Crystal  Theory  Remark  Multiplicity of the electronic ground state
gaseous Ru(CH3)2Cl2  ωB97M-V//ωB97X-D3(BJ)  -  3
gaseous RhCl3F3  ωB97M-V//ωB97X-D3(BJ)  a ground state's spin is unsure; a species has a lower, rearranged form  4